compound	space group	case	functional	result
Al$_4$BaSi$_2$Zn	P4/mmm	-	DFT-r2SCAN	surface energy γ of the lowest-energy face in its most stable termination 0.54 J/m²; work function Φ for the most stable facet and termination 1.40 eV
Be$_{11}$Ga$_2$Pd$_{13}$	Immm	-	DFT-r2SCAN	density 8.81 g/cm^3; energy above the convex hull of competing phases 30 meV atom⁻¹; atomization energy per atom 4.43 eV atom⁻¹; N(E$_F$) 0.27 per eV per atom
As$_2$Cs$_3$CuNa$_2$	P6$_3$/mmc	-	DFT-HSE06	calculated smallest direct gap 1.02 eV; calculated E$_g$^SOC 0.93 eV
CdIn2Zr2S8	Imm2	-	r2SCAN+rVV10	ΔH$_f$ -1.22 eV atom⁻¹
rhombohedral PrTlS2	R-3m, #166	-	r2SCAN+rVV10	compression modulus 48 GPa
Ca$_{16}$Sb$_2$Si$_3$Te$_7$	Pm	-	r2SCAN+rVV10	total magnetic moment per atom 0.00 μB per atom
CuN$_2$S$_2$Zr$_2$	P2/m	no spin	DFT-r2SCAN	density 5.17 g/cm^3; atomization energy per atom 5.79 eV atom⁻¹; N(E$_F$) 0.486 per eV per atom
C$_3$Pt$_2$Zr$_4$	P$\bar{3}$m1	-	DFT-r2SCAN	ΔH$_f$ -0.86 eV atom⁻¹
Cd$_{30}$S$_{10}$Se$_{22}$Sn	Cm	-	DFT-HSE06	calculated band gap E$_g$ 1.38 eV
CuSSb	Pnma	-	DFT-r2SCAN	density 5.36 g/cm^3; energy above the convex hull of competing phases 39 meV atom⁻¹; atomization energy per atom 3.33 eV atom⁻¹
Ca$_3$Li$_6$MgN$_8$P$_2$	P1	-	DD-RSH-CAM	calculated band gap E$_g$ 5.06 eV
Zn2ScAlO5	P63/mmc	(10-10) surface	DFT-r2SCAN	ionization potential (IP) 6.03 eV
Bi$_2$K$_3$SbSe$_6$	C2/m	-	r2SCAN+rVV10	ΔH$_f$ -0.88 eV atom⁻¹
Ag$_7$Al$_{16}$BiCu$_8$S$_{32}$	Cmm2	-	DFT-r2SCAN	total magnetic moment per atom 0.00 μB per atom
Be$_3$CCr$_3$	Fd$\bar{3}$m	-	DFT-r2SCAN	ΔH$_f$ -0.10 eV atom⁻¹
AlBiMn$_2$O$_8$Pb	Cm	(31$\bar{1}$)-oriented surface	r2SCAN+rVV10	surface formation energy 0.99 J/m²